First-principles data

C13H17N3OS (P-1, no. 2) | r2SCAN+rVV10 | magnitude of the S quadrupole coupling constant 39.0 MHz | frequency of the uppermost S NQR line 21.5 MHz
Ti2Co3Ni (R-3m, no. 166) | DFT (r2SCAN) | average interband contribution to Im(ε) in the 800–2500 nm range 56